Simulation summary

| Crystal | Symmetry | Case | Theory | Remark | Result | experimental value |
|---|---|---|---|---|---|---|
| Ga2SbSe | C2/m | - | SG4 | - | computed VBM–CBM gap 0.0 eV | - |
| ordered BaS0.25Se0.75 | Pmmm | - | r²SCAN+D3(BJ)-ATM | - | directional harmonic mean hole mass ⟨1/mh*⟩⁻¹ 0.548 m₀ | - |
| RbLi2BiBr5Cl | P1 | - | GGA-PBEsol | - | S-wave velocity of the polycrystalline material 1.322 km/s; ΘD (elastic) 136.6 K | - |
| BiN2F5 | Immm | on the lattice of SbN2F5 | HSE06+D3(BJ) | - | computed VBM–CBM gap 4.8 eV | - |
| MgCN2 | R-3m | - | sX-LDA | - | computed VBM–CBM gap 4.7 eV | - |
| Heusler FeCo2Ga | - | +1.5% uniaxial strain along [111] | r²SCAN | without LO-TO splitting | ω_max(Γ) 269 1/cm | - |
| L12 TiRh3 | - | - | BEEF-vdW | - | density of states within about 0.2 eV of the Fermi energy 0.966 states/eV per atom; ⟨vF⟩ 3.927 10⁵ m/s | - |
| HfIr2Si2 | I4/mmm | - | HSE | - | elastic stiffness coefficient c33 432.5 GPa; elastic stiffness coefficient c44 92.32 GPa; Poisson's ratio (Voigt–Reuss–Hill average) 0.288; polycrystalline longitudinal elastic wave velocity vl 5.419 km/s; S-wave velocity of the polycrystalline material 2.955 km/s; ΘD (elastic) 396.0 K | - |
| ordered Mo0.5W0.5Ge2 | Cmmm | - | GGA-PBEsol | - | lowest Γ-point phonon frequency excluding acoustic modes (imaginary reported as negative) 124.4 1/cm | - |
| ZnN6 | C2 | -0.8% biaxial strain in the (001) plane | HSE | - | computed minimum direct band gap 4.958 eV | - |
| SiC (silicon carbide) | P-4m2 | - | HSE | - | computed VBM–CBM gap 0.0 eV | SiC (4H, P63mc): band gap = 3.2 eV (298 K) |
| Cu3TaS3Te | R3m | +3.38% shear strain between [0001] and [1-100] | HSE | - | lowest Γ-point phonon frequency excluding acoustic modes (imaginary reported as negative) 74.71 1/cm | - |